Crystal; Case; Functional; Remark; Bond dissociation energy at 0 K [eV]
dissociation of CF3O into CF3 and O in the gas phase; parent molecule: trifluoromethoxy radical; r²SCAN-D4//ωB97X-D3(BJ); not checked against measurements; 4.24